When an additional atom of iron in NiSi (nickel silicide) (Pnma, No. 62) (Ni-site kick-out, with the displaced Ni kept in the cell) is calculated with optB86b-vdW on r2SCAN geometries, the μ(Fe) is 0 μB.